## HfSSe, 2D slab
HSE03 results
electron affinity: 4.92 eV

## AlN, 2D slab, +1.6% uniaxial strain along the shortest lattice vector
PBEsol results
electron affinity: 2.48 eV

## ZrSnS4, sheet, +0.5% biaxial strain in its plane
PBEsol results
electron affinity: 6.44 eV

## SiP, 2D slab
HSE06@PBE results
electron affinity: 3.57 eV

## Bi2S3, 2D slab, biaxial strain ε_∥ = +2%
SCAN results
electron affinity: 4.67 eV

## GaSe, 2D slab
PBEsol results
electron affinity: 3.75 eV

## ordered In0.5Ga0.5S, 2D slab, +0.5% uniaxial strain along the shortest lattice vector
PBE results
electron affinity: 4.46 eV

## Ga6Te3Se2S, sheet
r²SCAN results
remark: doubtful
electron affinity: 4.11 eV

## ordered W0.5Mo0.5S2, 2D slab, +1.6% uniaxial strain along the shortest lattice vector
revPBE results
electron affinity: 4.21 eV

## CuTe2Cl, sheet, +3.6% biaxial strain in its plane
HSE06+D3(BJ) results
electron affinity: 4.03 eV

## SnSSe, sheet, on the lattice of PtSSe
HSE06 results
remark: doubtful
electron affinity: 4.99 eV

## MoSSe, 2D slab
HSEsol results
remark: doubtful
electron affinity: 4.24 eV

## GaTe, 2D slab, uniaxial ΔL/L_0 = +1% along the in-plane direction orthogonal to a shortest lattice vector
PBE+D3(BJ) results
electron affinity: 3.84 eV

## SnO, 2D slab, +1.2% uniaxial strain along the shortest lattice vector
HSEsol results
electron affinity: 2.19 eV

## Ge2MoCrTe6, 2D slab, uniaxial ΔL/L_0 = +1% along the in-plane direction orthogonal to a shortest lattice vector
rVV10 results
electron affinity: 4.93 eV

## ordered MoS0.5Se1.5, 2D slab, biaxial strain ε_∥ = -0.75%
rSCAN results
remark: doubtful
electron affinity: 4.25 eV

## MoTe2, 2D slab
RPBE results
electron affinity: 3.78 eV

## ZrSe2, 2D slab, -2.4% uniaxial strain along the shortest lattice vector
PBE results
electron affinity: 5.18 eV

## VOBr, 2D slab, biaxial strain ε_∥ = +4%
r²SCAN results
electron affinity: 5.47 eV

## Hf2ZrS5Se, 2D slab
WC results
electron affinity: 5.30 eV

## InI, 2D slab, biaxial strain ε_∥ = -0.8%
HSEsol results
electron affinity: 2.53 eV

## MoSe2, sheet, +2.4% uniaxial strain in its plane, at right angles to a shortest lattice vector, other dimensions held
PBEsol results
electron affinity: 3.97 eV

## ordered Sb2Se2.5S0.5, 2D slab, uniaxial ΔL/L_0 = +1.6% along the in-plane direction orthogonal to a shortest lattice vector
PBE results
electron affinity: 4.71 eV

## WCrO6, 2D slab
HSE06 results
remark: doubtful
electron affinity: 8.08 eV